{"formula": "monoclinic Tl₄UO₂(CO₃)₃", "sg": "C2/c, monoclinic", "xc": "DFT-HSE06", "computed bandgap [eV]": 3.48}
{"formula": "trigonal RbBiNiCl₆", "sg": "P312, trigonal", "xc": "r2SCAN+U+rVV10", "computed bandgap [eV]": 3.18}
{"formula": "Bi3V16O32", "sg": "P1", "xc": "DFT-HSE06", "computed bandgap [eV]": 0.95}
{"formula": "SrScPt2Zn2", "sg": "P-3m1", "xc": "DFT-r2SCAN", "computed bandgap [eV]": 0.00}
{"formula": "tetragonal NbFePd₁₄", "sg": "P4/mmm, tetragonal", "xc": "DFT-r2SCAN", "computed bandgap [eV]": 0.00}
{"formula": "triclinic C₁₀H₂₂O₂Sn", "sg": "P1̄, triclinic", "xc": "DFT-HSE06", "computed bandgap [eV]": 4.41}
{"formula": "trigonal FeRhSbO₆", "sg": "P3̄1c, trigonal", "xc": "DFT-HSE06", "computed bandgap [eV]": 0.76}
{"formula": "monoclinic Ba₂InTaS₆", "sg": "P2₁/c, monoclinic", "xc": "DFT-HSE06", "computed bandgap [eV]": 1.65}
{"formula": "monoclinic KPbPu₂Cl₈", "sg": "P2/m, monoclinic", "xc": "r2SCAN+U", "computed bandgap [eV]": 0.00}
{"formula": "rhombohedral CdAl₄Sb₄S", "sg": "R3m, rhombohedral", "xc": "GW (G0W0 from r2SCAN)", "computed bandgap [eV]": 1.56}
{"formula": "tetragonal ScTiSn", "sg": "P4/nmm, tetragonal", "xc": "DFT-r2SCAN", "computed bandgap [eV]": 0.00}
{"formula": "monoclinic CrTiF₅", "sg": "C2/m, monoclinic", "xc": "DFT-HSE06", "computed bandgap [eV]": 3.34}
{"formula": "monoclinic C₁₀H₁₀O₆", "sg": "C2/c, monoclinic", "xc": "DFT-HSE06", "computed bandgap [eV]": 3.02}
{"formula": "tetragonal ZrFePt₆", "sg": "P4/mmm, tetragonal", "xc": "DFT-r2SCAN", "computed bandgap [eV]": 0.00}
{"formula": "BaYCuTeS2", "sg": "Cmcm", "xc": "DFT-HSE06", "computed bandgap [eV]": 1.39}
{"formula": "orthorhombic K₂NaScBi₂", "sg": "Ibam, orthorhombic", "xc": "DFT-HSE06", "computed bandgap [eV]": 1.37}